PET-OMat-S (machine-learned potential) predicts that NiPt2Ti3Ge3 (space group P3m1, No. 156) has an E_f of -0.79 eV atom⁻¹.